According to HSE06 ΔSCF on r²SCAN geometries, a Zn atom (neighbours O at 2.00, 2.12, 2.14 and 2.15 Å; H at 1.72 Å; nearest metal In at 3.07 Å; 1.72 Å from the defect) at an O vacancy holding two H (charge +2; as one H on metal and a hydroxyl; the missing O was bonded to 2 Ga and 1 Zn; nearest metals Ga at 2.0 Å, Zn at 2.1 Å, Ga at 2.5 Å, Ga at 3.1 Å and In at 3.4 Å) in InGaZnO<sub>4</sub> (amorphous) (remark: not checked against measurements; a learned potential made the glass; without the cell's charged background, about 0.2 eV higher per unit of positive charge) has a core-level Zn 2p binding-energy shift (relative to its element's mean in the defect-free film) of 0.16 eV.